Simulation summary

At the DFT-LDA level, a sheet of TaS2 (two layers, turned 180°, S over a hollow) shows an electronic density of states near the Fermi level (within about 0.2 eV) of 0.726 states/eV per atom and an interlayer binding energy of the bilayer of 0.281 J/m^2.